compound & space group & functional & volume [Å³ per atom] \\
\hline
tetragonal SnPt$_{15}$Mg$_4$ & P4/mmm & r2SCAN & 15.4 \\